First-principles data

[r2SCAN meta-GGA] Σ15 (5-12)[11-2] symmetric tilt grain boundary in diamond-cubic Si (remark: may depend on the cell's size): shortest Si-Si distance = 2.27 Å